Q: What does DFT-r2SCAN give for the (110) surface of α-MoSi2 (I4/mmm)?
A: The surface energy per unit area is 2.30 J m-2.

Q: What does r2SCAN+rVV10 give for the monoclinic GdHCl$_{2}$(20$\bar{1}$) surface (P2$_{1}$/m)?
A: The surface energy per unit area is 0.21 J m-2.

Q: What does DFT-r2SCAN give for the (110) surface of Sc2Co5GaB2 (P4/mbm)?
A: The surface energy per unit area is 2.41 J m-2.

Q: What does r2SCAN+rVV10 give for the orthorhombic SnGeS$_{2}$(012) surface (Pmc2$_{1}$)?
A: The surface energy per unit area is 0.40 J m-2.

Task: estimate the DFT-r2SCAN result for the (114) surface of Pt3Sb (I4/mmm).
Answer: surface energy per unit area 1.24 J m-2

Task: estimate the r2SCAN+rVV10 result for the (112) surface of Ag2BeSiS4 (I-4).
Answer: surface energy per unit area 0.73 J m-2

Q: What does DFT-r2SCAN give for the (100) surface of CuMg2IrO6 (P21/c) (remark: perhaps lowered by a distortion)?
A: The surface energy per unit area is 1.12 J m-2.

Task: estimate the r2SCAN+rVV10 result for the monoclinic Cu$_{2}$CdGeTeSe$_{3}$(001) surface (Cm) (remark: may be polar).
Answer: surface energy per unit area 0.86 J m-2

Q: What does r2SCAN+rVV10 give for the cubic perovskite BaNbO$_{3}$(110) surface (Pm$\bar{3}$m)?
A: The surface energy per unit area is 1.76 J m-2.

Task: estimate the DFT-r2SCAN result for the monoclinic Ir-Al compound Ir$_{3}$Al$_{5}$(021) surface (C2/c).
Answer: surface energy per unit area 1.79 J m-2

Task: estimate the DFT-r2SCAN result for the (001) surface of CaPt4Si2 (Pnma).
Answer: surface energy per unit area 1.11 J m-2

Q: What does r2SCAN+rVV10 give for the orthorhombic Ag$_{2}$GeTeS$_{2}$(011) surface (Imm2)?
A: The surface energy per unit area is 0.38 J m-2.